Calculated properties

Task: estimate the DD-RSH-CAM result for interstitial H in rhombohedral Bi2Se3 (R-3m) (remark: a lower state may be missing; this method missed its lab check).
Answer: most positive stable charge state 1 e and minimum stable charge state 0.00 e

Q: What does r2SCAN+rVV10 give for (Sr,Nb)-codoped Hf0.5Zr0.5O2 in the non-polar Pbcn phase, with Sr on 6.25% and Nb on 12.5% of cation sites (cell and ions relaxed to zero stress, single Hf13Zr13Nb4Sr2O64 SQS cell) (remark: not checked against measurements)?
A: The theoretical band gap (counting any defect levels) is 3.62 eV.

Task: estimate the r2SCAN+rVV10 result for one H2O molecule in amorphous Al2SiO5 (at one cell's bottleneck, in a ring of 5 Al, 3 Si and 8 O atoms, centred 1.45 Å from the nearest atom of the undisturbed glass, closest contact H to O 1.65 Å, at the transition state) (remark: a learned potential made the glass; bonds of the glass change; for the intact gas, which may also react with the glass; one of the path's saddles is unconfirmed, so the barrier may be too low; a lower path may be missing).
Answer: net charge of the molecule from Bader analysis -0.06 e, longest intramolecular bond length 0.995 Å, largest shift in position of a host atom 1.44 Å and host strain energy 2.72 eV

Task: estimate the HSE06-D3//r2SCAN+rVV10 result for hexafluoroacetylacetone (enol) adsorbed on β-Si3N4(0001) with 6.0 OH and 6.0 NH per nm² (coverage 0.67 per nm², intact) (remark: not checked against measurements; the surface is metastable, as it has a lower form).
Answer: binding energy to the surface (negative if bound) -0.63 eV

Q: What does rev-vdW-DF2 give for the reaction Cu(hfac)(vtms)(g) + 21/8 O3(g) → Cu(s) + vtms(g) + 5/4 CF4(g) + 7/8 CO2(g) + 23/8 CO(g) + 21/8 O2(g) + HF(g) (hfac: hexafluoroacetylacetonate, vtms: vinyltrimethylsilane, SiC5H12) (remark: this method missed its lab check, putting depositions too far uphill)?
A: The E_elec(products) − E_elec(reactants) is -6.81 eV, the thermodynamic driving force as ΔG of reaction at 200 °C, each gas at 1 bar is -11.55 eV, the thermodynamic driving force as ΔG of reaction at 300 °C, each gas at 1 bar is -12.48 eV and the thermodynamic driving force as ΔG of reaction at 400 °C, each gas at 1 bar is -13.39 eV.

Task: estimate the rev-vdW-DF2 result for MoO2Cl2(ads) → MoO2Cl(ads) + Cl(ads) on Mo(321) at an Al precoverage of 5.4 nm⁻² (simulation cell of 1.11 nm² in the surface plane).
Answer: TS Mo···Cl distance (bond cleavage) 3.29 Å, magnitude of the imaginary vibrational wavenumber at the saddle point, slab kept rigid 51 cm^-1, Bader charge on the adsorbate in the transition state (net) -3.32 e and zero-point energy contribution to the forward activation barrier -0.02 eV

Q: What does HSE06 on r2SCAN+rVV10 geometries give for AlN (wurtzite), O content 6.25% of anion sites, compensating cation vacancies 2.08% of cation sites (epitaxial (0001) film, in-plane biaxial strain of +2%, Al47N45O3 supercell) (remark: this method missed its lab check)?
A: The theoretical band gap (counting any defect levels) is 4.41 eV.

Task: estimate the r2SCAN-D4//ωB97X-D3(BJ) result for the gas-phase ligand exchange Ti(N(CH3)2)2Cl2 + SiH2Cl2 → Ti(N(CH3)2)Cl3 + SiH2ClN(CH3)2 (remark: not checked against measurements; a lower saddle may exist).
Answer: enthalpy of the singlet transition state for step 2 of 2 relative to the separated reactants at 298 K 20.0 kJ mol⁻¹

Task: estimate the HSE06 result for In hopping between interstitial positions in cubic Sc2O3 (path: the lowest for long-range travel, charge +3) (remark: a rival form or path lies close; not checked against measurements).
Answer: lowest principal value of the elastic dipole difference, saddle point minus orientation-averaged ground state (positive = expansive) 5.9 eV, intermediate principal value of the saddle-point elastic dipole tensor relative to the orientation-averaged ground state (positive = expansive) 8.3 eV and largest principal value of the saddle-point elastic dipole tensor relative to the orientationally averaged ground-state dipole tensor (positive for lattice expansion) 11.7 eV

Task: estimate the detailed balance with unit sticking on r2SCAN+rVV10//rev-vdW-DF2 result for chd adsorbed on Al/Ru-terminated RuAl(110) (chd: 1,3-cyclohexadiene) (remark: the same calculation in rev-vdW-DF2 missed its lab check on binding energies; the slab's lower magnetic state isn't used).
Answer: log10 of the desorption rate constant in s⁻¹ at 200 °C -6.4, log10 of the desorption rate constant in s⁻¹ at 300 °C -2.2 and log10 of the desorption rate constant in s⁻¹ at 400 °C 0.7

Q: What does PBEsol on rescaled r2SCAN geometries give for one additional C atom incorporated in an amorphous Ru72B28 matrix (in one cell, at the highest saddle of the easiest endless path, with nearby atoms Ru 1.89, Ru 1.90, Ru 2.05, Ru 2.13, Ru 2.31 Å away, without zero-point energy) (remark: not checked against measurements; for H in metallic glasses such barriers are mostly above the measured ones; a learned potential made the glass)?
A: The activation energy of permeability per atom relative to diamond is 1.82 eV and the diffusion barrier is 1.67 eV.

Q: What does optB88-vdW//rev-vdW-DF2 give for AlHI2 on η2-CuAl(001) with mixed Al/Cu termination (cell axes ordered b < c < a) (remark: the same calculation in rev-vdW-DF2 missed its lab check on binding energies)?
A: The adsorption Gibbs free energy ΔG_ads(T, p) at T = 200 °C and p = 10 Pa, harmonic approximation is -0.99 eV, the adsorption Gibbs free energy ΔG_ads(T, p) at T = 300 °C and p = 10 Pa, harmonic approximation is -0.71 eV and the adsorption Gibbs free energy ΔG_ads(T, p) at T = 400 °C and p = 10 Pa, harmonic approximation is -0.44 eV.

Q: What does r²SCAN give for a Ga atom (bonded to 4 O; 3.24 Å from the defect) at interstitial H (charge +1; as a hydroxyl; nearest metals In at 2.5 Å, Zn at 2.5 Å, Zn at 2.8 Å, In at 2.9 Å and In at 3.0 Å) in amorphous oxide with a metal composition of In:Ga:Zn = 3:2:1 (remark: not checked against measurements; a learned potential made the glass; without the cell's charged background, about 0.2 eV higher per unit of positive charge; with the core hole its sign may differ)?
A: The initial-state Ga 1s core-level binding energy shift relative to the Ga average in the defect-free film is 0.02 eV and the initial-state ΔBE(Ga 1s) vs. the same atom without the defect is 0.07 eV.

Q: What does HSE06 on r2SCAN geometries give for an In atom (bonded to 6 O; 3.81 Å from the defect) at an O vacancy (charge +2; the missing O was bonded to 2 In and 2 Zn; nearest metals Zn at 2.2 Å, In at 2.3 Å, In at 2.5 Å, Zn at 2.5 Å and In at 3.4 Å) in amorphous oxide with a metal composition of In:Ga:Zn = 10:1:1 (remark: such values missed their lab check, which had only other elements; a learned potential made the glass; the sign means little, as η is near 1)?
A: The ¹¹⁵In NQCC (C_Q) is -211 MHz.

Q: What does rev-vdW-DF2 give for the reaction HfBr4* + SiCl3* → HfBr3* + SiBrCl3* on Si-terminated HfSi(210) (axes b < c < a) (remark: this method puts whole depositions too far uphill)?
A: The ΔE_rxn (species adsorbed separately) is 2.21 eV.

Task: estimate the HSE06 on r2SCAN geometries result for a hydroxyl's O at interstitial H (charge -1; with two electrons trapped on metals) in amorphous indium-zinc oxide (1:3 In:Zn) (remark: such values missed their lab check; a learned potential made the glass; most sites may ionize in a larger cell; most sites include a lasting rearrangement of the glass; most sites are probably less stable than at charge +1).
Answer: size of the quadrupole coupling C_Q of ¹⁷O, mean over the 7 sites where it's bonded to 3 Zn 5.16 MHz

Task: estimate the r2SCAN molecular dynamics result for the recoil ejection of Pd from the surface of bare Pd(100) (kick along the outward normal to the Pd atom, which has 8 Pd-Pd bonds to the surface and is outermost, 1.21 nm² cell at 0 K, one trajectory after a recoil of 5.426 eV).
Answer: height gained by the palladium atom after 172.54 fs 3.55 Å and height gained by the palladium atom after 220.54 fs 4.04 Å

Q: What does r²SCAN give for La hopping between interstitial positions in θ-Al2O3 (C2/m) (path: the lowest for long-range travel along one line, charge +3) (remark: a rival form or path lies close; not checked against measurements)?
A: The migration volume ΔVm = ∂Em/∂P is 7.1 Å^3, the strain derivative of the migration barrier for biaxial strain in the (001) plane (tensile positive) is -115 meV/% and the strain sensitivity of the diffusion (migration) barrier, ∂Em/∂ε, uniaxial stress along [100], tension positive is -184 meV/%.

Q: What does PBEsol give for the band of the Si-H stretch of SiH2 bonded to two O (the higher in wavenumber of 2 such; one mode per cell) at the reacting site after the step O-H* + O-SiH2(NEt2)* → (O)2SiH2* + HNEt2 (earlier: SiH2(NEt2)2 binds at O-H and loses NEt2 as HNEt2) on amorphous InGaZnO4 with a surface OH density of 6.9 nm⁻² (lateral cell size 1.2 nm²) (remark: one small patch, and a learned potential made the glass; the product may have lower forms)?
A: The avg. bond length (stretching bonds) is 1.498 Å.

Q: What does r2SCAN ΔSCF on HSE06 geometries give for a Si atom (bonded to 3 O at 1.59 to 1.78 Å and 1 Si at 2.32 Å; 1.7 Å from the defect's centre; 0.9 Å into the amorphous Si4O5N2 from the interface) at an N vacancy (charge +1; 1.9 Å into the amorphous Si4O5N2 from the interface) in a stack of Si4O5N2 on Si(001) (remark: atoms' shifts narrowly missed their lab check; one small model of the interface; atoms move off their sites; the frozen core made Si's shifts 12% too large in test molecules)?
A: The Si 2p chemical shift relative to the same atom in the absence of the defect is 1.40 eV.

Task: estimate the ωB97X-D3(BJ) result for the exchange reaction HfH3F(g) + AlH3(g) → HfH4(g) + AlH2F(g).
Answer: Hf-H distance (new bond, first product) 1.85 Å, MBO of the newly formed Hf–H bond in product 1 0.96, Hf Hirshfeld charge (first product) 0.76 e, Al-F bond length in the second product (bond formed by the reaction) 1.66 Å, Mayer bond order of the new Al-F bond in the second product 1.08 and q(Al) (Hirshfeld, second product) 0.61 e

Task: estimate the finite-field PBEsol result for those unreacted O-H bonds that were held in place (11 per cell) around the step O-H* + SiMe3(NMe2) → O-SiMe3* + HNMe2 on alpha-quartz SiO2(0001) carrying 9.7 geminal silanols per square nanometre (lateral cell size 1.4 nm²) (remark: not checked against measurements; the product may have lower forms; each bond is taken as a local mode).
Answer: total integrated IR intensity of their stretching bands after the step (out-of-plane polarization) 71 km/mol

Task: estimate the HSE06-D3(BJ) on r2SCAN+rVV10 geometries result for a bilayer of GaSe-type Ga2SSe (Se-Ga-Ga-S from the bottom) on ZrS2 midway between AbC AccA and AbC BaaB stacking (bottom-up stacking notation, uppercase anions, strained into a commensurate 1×1 cell) (remark: not checked against measurements; sensitive to the layer spacing, which this method didn't relax).
Answer: energy relative to AbC AccA stacking 28.17 meV per unit cell

Q: What does ωB97M-V//ωB97X-D3(BJ) give for the gas-phase ion-pair formation e⁻ + Ta(NtBu)(NMe2)3 → Ta(NtBu)(NMe2)2⁻ + NMe2⁺ (rearranged) + e⁻ (remark: not checked against measurements)?
A: The thermochemical reaction threshold ΔE(0 K) is 9.23 eV.

Q: What does HSE06 + one-dimensional multiphonon theory give for Al at the C position in 4H-SiC (C_h site, net magnetic moment 2 μB when the charge is +1 and 1 μB when it is 0) (remark: the same atoms are lower as another defect; the spin is unsure; from an extrapolated curve; other routes probably dominate; such values missed their lab check badly, and real capture can be far faster)?
A: The σn(T = 300 K) for direct multiphonon capture of an electron at a defect of charge +1 is 1.8e-23 cm², the σn(T = 150 K) for direct multiphonon capture of an electron at a defect of charge +1 is 1.6e-23 cm², the σn(T = 450 K) for direct multiphonon capture of an electron at a defect of charge +1 is 4.7e-23 cm², the Cn (300 K, direct multiphonon capture, defect charge q = +1 before capture) is 3.6e-16 cm³/s, the thermal activation energy of σn near 300 K, electron capture at q = +1 is 0.04 eV and the direct multiphonon hole capture cross-section at room temperature, charge state 0 is 1.1e-18 cm².

Task: estimate the rev-vdW-DF2 result for the transition state for diffusion of H into the Mo/Si-terminated tetragonal MoSi2(110) surface (9.3 at./nm² of adsorbed H (5 per simulation cell), path linking the weakest-bound atom's most stable surface and subsurface (to 2.15 Å depth) sites, others as surface spectators).
Answer: vibrational wavenumber of H in the frozen host (lower of two modes normal to the path) 786 cm^-1 and higher of the two H vibrational frequencies perpendicular to the path (host atoms fixed) 1870 cm^-1

Task: estimate the RPBE//r2SCAN+rVV10 result for the etch step *Sn + *OH + HCl(g) + H2O(g) → *Sn-Cl + H2O(g) + H2O(g) (HCl turning OH into H2O, with H2O as the proton's relay) on hydroxylated rutile SnO2(110), with 4.7 terminal OH and 4.7 bridging OH per nm² (periodic slab with a lateral area of 1.29 nm²) (remark: not checked against measurements; a barrierless path may exist; sensitive to the slab's thickness).
Answer: relative TS energy (separated reactants = 0) 0.54 eV, reverse barrier from the adsorbed products 1.05 eV and overall activation energy (maximum energy rise from any state to any later state, desorption included) 0.88 eV

Q: What does r2SCAN on HSE06 geometries give for the Pt-Na pair (Pt_Si–Na_i) in Si (charge 0, spin 1/2, about C1 symmetry, nucleus: Na with 9 Si at 2.51 to 2.83 Å and 1 Pt at 2.67 Å, part of the defect, 2.67 Å from the atom with the most spin) (remark: the ground state is unsure; the isotropic part lacks core polarization)?
A: The isotropic ²³Na HFCC is 0.01 MHz and the anisotropic ²³Na hyperfine constant b (A∥ = a + 2b) is 0.54 MHz.

Task: estimate the r2SCAN with half a core hole result for an O atom (neighbours Ga at 1.85 Å (which has 4 O), Ga at 1.86 Å (4 O), Ga at 1.92 Å (5 O)) in glassy Ga2O3 (pristine, quenched model 5, 1 eV broadening, energies calibrated against the measured ZnO peak) (remark: not checked against measurements; a learned potential made the glass).
Answer: absolute height of the 1st of 2 peaks in the oxygen K-edge absorption spectrum 1.12 Mb and O K-edge absorption cross section at the 2nd of 2 peaks 1.23 Mb

Task: estimate the r2SCAN+rVV10 result for a single V adatom on clean TiN(100) (remark: the program warned about an electronic state).
Answer: nearest-neighbour distance to N at the saddle point for the most facile hop 2.18 Å, height above the topmost atom of the clean surface at the saddle point of the lowest-barrier hop 1.76 Å, Bader charge at the saddle point of the lowest-barrier hop 0.47 e and absolute Hirshfeld spin moment of the adatom at the saddle point of the easiest hop 3.49 μB

Q: What does HSE06 on r2SCAN geometries give for a Zn atom (neighbours O at 1.99, 2.00, 2.04, 2.13 and 2.25 Å; nearest metal Ga at 2.66 Å; 4.32 Å from the defect) at an O vacancy holding one H (charge 0; as H on metal; the missing O was bonded to 1 In, 2 Ga and 1 Zn; nearest metals Ga at 1.8 Å, Ga at 2.2 Å, In at 2.4 Å, Zn at 2.9 Å and Ga at 3.6 Å) in amorphous oxide with a metal composition of In:Ga:Zn = 2:3:1 (remark: a learned potential made the glass; it may ionize in a larger cell; this form is never the stable one in HSE06)?
A: The atomic s spin population ρs in the PAW sphere is 0.018 electrons, the l = 1 projected spin population in the atom's PAW augmentation sphere is 0.017 electrons and the d-projected spin population within the atomic PAW sphere is 0.016 electrons.

Task: estimate the r2SCAN ΔSCF on r2SCAN+rVV10 geometries result for a C atom (bonded to H and 2 C; one of 2 alike) of intact adsorbed RuCp2 on pristine NiSi(010) in the Pnma setting with b as the smallest lattice parameter (θ = 0.89 nm⁻²) (remark: not checked against measurements; the thin slab distorts; the surface is metastable, as it has a lower form; partly dissociated, with a bond stretched by over 18%).
Answer: C 1s CLS (reference: C bonded to H, 2 C and Ru in RuCp2 gas, adsorbate-free surface WF added) -1.16 eV, initial-state part of the C 1s shift (relative to C bonded to H, 2 C and Ru in gaseous RuCp2, after adding the adsorbate-free surface's work function) 0.84 eV and final-state (screening) part of the C 1s shift (relative to C bonded to H, 2 C and Ru in gaseous RuCp2, after adding the adsorbate-free surface's work function) -2.00 eV